- FeSi15H14 (space group P1): r2SCAN meta-GGA mean atomic volume 14.7 Å³ per atom
- orthorhombic ordered In<sub>0.5</sub>Ga<sub>0.5</sub>Sb (space group Pna2<sub>1</sub>, orthorhombic): r2SCAN+rVV10 net spin moment 0.00 μ_B/atom
- MgFeO2 (space group Pmma): r2SCAN+U maximum on-site magnetic moment 3.37 μB, saturation magnetization 0.00 T, lowest energy among non-FM spin configurations, referenced to FM -80 meV per magnetic atom
- HgMnO3 (space group P-1): r2SCAN+U bulk modulus B 129 GPa
- Ni6IrCu (space group P-6m2): r2SCAN meta-GGA ΔE<sub>f</sub> 0.03 eV per atom
- cubic TaCaN<sub>2</sub> (space group Fd-3m, cubic), He<sub>i</sub>: r2SCAN meta-GGA binding energy for single-He insertion -2.13 eV, relaxation volume of one He interstitial 3.7 Å3, total magnetic moment of the cell with one extra He atom relative to the pristine cell 0.00 μB
- orthorhombic ordered Mg<sub>0.25</sub>Cd<sub>0.75</sub>S (space group Cmcm, orthorhombic): r2SCAN+rVV10 crystal density 3.99 g/cm³, decomposition energy (negative if stable) 57 meV/atom, cohesion energy 3.21 eV per atom
- calcite LuBO<sub>3</sub> (space group R-3c, rhombohedral): r2SCAN meta-GGA bulk modulus B 160 GPa
- monoclinic ThCu<sub>2</sub>K<sub>2</sub>S<sub>4</sub> (space group C2/m, monoclinic), (001) facet: r2SCAN meta-GGA ionisation energy 1.97 eV
- hexagonal Ta<sub>3</sub>AlN<sub>4</sub> (space group P6<sub>3</sub>/mmc, hexagonal): DFT (PBEsol) crystal density 12.96 g/cm³, decomposition energy (negative if stable) 126 meV/atom, DOS(E<sub>F</sub>) 0.05 per eV per atom
- trigonal Na<sub>3</sub>Si<sub>2</sub>B<sub>6</sub> (space group P-3m1, trigonal): r2SCAN+rVV10 mean atomic volume 13.3 Å³ per atom
- hexagonal Ti<sub>3</sub>Si (space group P6<sub>3</sub>/mmc, hexagonal), (0001) facet: r2SCAN meta-GGA work function 4.34 eV